{"compound": "interstitial H in the near-interface region of the SiO2/GaN(1-100) system", "system": "1.3 Å into GaN from interface 2, charge +1 configuration bonded to 1 N, charge -1 configuration bonded to 3 Ga", "method": "HISS", "remark": "one site in one model; shallow levels aren't counted; its depth differs with its charge", "stable charge with the Fermi level at the VBM of GaN [e]": 1, "stable charge with the Fermi level at the CBM of GaN [e]": -1}
{"compound": "N vacancy near the Si3N4/GaN interface, polar faces of GaN", "system": "interface 1, GaN (0001) (Ga face)/amorphous Si3N4, d = 3.4 Å into the Si3N4", "method": "r²SCAN", "remark": "one site in one model; shallow levels aren't counted", "stable charge with the Fermi level at the VBM of GaN [e]": 1}
{"compound": "C_Ga substitutional defect near the Al2O3/GaN(0001) interface", "system": "5.9 Å from the Al2O3/Ga-face GaN(0001) interface (interface 1), on the GaN side", "method": "HISS", "remark": "one site in one model; shallow levels aren't counted", "stable charge with the Fermi level at the VBM of GaN [e]": 2, "stable charge with the Fermi level at the CBM of GaN [e]": 0.00}
{"compound": "an N vacancy near the interface of HfO2 on GaN(0001)", "system": "0.9 Å into the GaN from interface 2, the N face, (000-1), of GaN against HfO2, at a site bonded to 3 Ga + 1 Hf", "method": "HSE", "remark": "one site in one model; shallow levels aren't counted; the defect moves or rebonds away from this site; includes a wider rearrangement of the stack", "stable charge with the Fermi level at the VBM of GaN [e]": 3, "stable charge with the Fermi level at the CBM of GaN [e]": -1}
{"compound": "nitrogen vacancy near the interface of (0001)-oriented GaN with Al2SiO5", "system": "4.1 Å deep in GaN from interface 1, the Ga-polar (0001) face of GaN in contact with Al2SiO5, 4-fold Ga coordinated", "method": "HSE", "remark": "one site in one model; shallow levels aren't counted", "stable charge with the Fermi level at the VBM of GaN [e]": 3, "stable charge with the Fermi level at the CBM of GaN [e]": -1}